Within DFT-r2SCAN, trigonal Pd-Au-Be compound PdAu2Be3 (P-3m1, #164) is found to have a magnetization M of 0.00 μB/atom. 2H-tantalum ditelluride was studied in r2SCAN+rVV10, where its magnetization M equals 0.00 μB/atom. Within DFT-r2SCAN, tetragonal TlRaO3 (thallium radium oxide) (I4/mcm, #140) is found to have a magnetization M of 0.00 μB/atom. monoclinic Mg3LaSb5Se6S6 (Cm, #8) was studied in DFT-r2SCAN, where its magnetization M equals 0.00 μB/atom.